Simulation summary

Formula; Space group; Case; Functional; Remark; Result
clean monoclinic HfO2(001) surface; -; "F atom (bonded to 2 Hf of the surface; one of 2 alike) of reacted XeF2 (split into Xe (on Hf) and 2 × F (on Hf)), coverage 0.95 per nm²"; HSE06 ΔSCF on r2SCAN+rVV10 geometries; "not checked against measurements; the surface is metastable, as it has a lower form; other products may be lower"; ΔBE(F 1s) vs. F bonded to Xe in XeF2(g) -0.94 eV
bare bixbyite In2O3(111); -; F atom (bonded to 2 In of the surface) of reacted SiF4 (split into F3Si (on O) and F (on In)), coverage 0.56 per nm²; HSE06 ΔSCF on r2SCAN+rVV10 geometries; "not checked against measurements; other products may be lower"; ΔBE(F 1s) vs. F bonded to Si in SiF4(g) -5.99 eV
4H-CSi; -; complex of a vanadium-on-Si substitution and F at an interstitial site, 4H polytype, charge 0, on the Si site with 4 C at 1.89 to 1.90 Å, atom: F with 2 Si at 1.88 Å, 1 V at 1.90 Å and 6 C at 2.26 to 2.31 Å, part of the defect; HSE06 ΔSCF on r2SCAN geometries; such values missed their lab check, which had only other elements; F 1s core-level shift with respect to F_C in the +1 charge state -2.28 eV
clean CoSi2(111) surface with Si–Co–Si trilayer termination; -; "F atom (bonded to Si of the surface; one of 3 alike) of reacted ClF3 (split into Cl (on Si) and 3 × F (on Si)), coverage 0.91 per nm²"; PBEsol ΔSCF on r2SCAN+rVV10 geometries; "not checked against measurements; other products may be lower"; ΔEB(F 1s) + Φ(adsorbate-free surface), relative to the average over 3 F bonded to Cl in gaseous ClF3 -2.91 eV
α-Al2O3; R-3c; F–Hf complex (F(O)–Hf(Al)), charge 0, atom: F with 2 Al at 1.82 to 1.86 Å, 1 Hf at 2.17 Å and 1 O at 2.31 Å, part of the defect; HSE06 ΔSCF on r2SCAN geometries; such values missed their lab check, which had only other elements; F 1s core-level shift with respect to F_O in the +1 charge state -1.27 eV
F-terminated amorphous SiO2 (4.1 F nm⁻²); -; "F atom (in CF2; bonded to C; one of 2 alike) of reacted CF2 (inserted into a surface Si-O bond), coverage 0.69 per nm²"; r2SCAN ΔSCF on r2SCAN+rVV10 geometries; "not checked against measurements; one small patch, and a learned potential made the glass; the surface is metastable, as it has a lower form; other products may be lower"; "ΔBE(F 1s) vs. F bonded to C in CF2(g) -2.63 eV; initial-state contribution to the F 1s core-level shift relative to F bonded to C in gas-phase CF2 -1.13 eV; final-state relaxation contribution to the F 1s chemical shift from fluorine bonded to carbon in the free CF2 molecule -1.50 eV"
Ru(0001), with a quarter layer of O in hcp hollows (2×2); -; "F atom (bonded to C; one of 6 alike) of intact adsorbed hexafluoroacetylacetone (enol), coverage 0.99 per nm²"; PBEsol ΔSCF on r2SCAN+rVV10 geometries; not checked against measurements; core-level F 1s binding-energy shift (relative to F bonded to C in gaseous Hhfac, a mean over 6 such atoms, after adding the adsorbate-free surface's work function) -1.92 eV
clean amorphous InGaZnO4; -; "F atom (bonded to C; F-C 1.34 Å; one of 3 alike) of intact adsorbed hexafluoroacetylacetone (enol), coverage 0.86 per nm²"; r2SCAN ΔSCF on r2SCAN+rVV10 geometries; "not checked against measurements; one small patch, and a learned potential made the glass; at best metastable, as a reacted form is lower; a bond of the surface opens"; "ΔEB(F 1s) vs. F bonded to C in gas-phase Hhfac, mean of 3 alike atoms -0.99 eV; initial-state part of the F 1s shift (relative to F bonded to C in gaseous Hhfac, a mean over 3 such atoms) -0.20 eV; final-state (screening) part of the F 1s shift (relative to F bonded to C in gaseous Hhfac, a mean over 3 such atoms) -0.79 eV"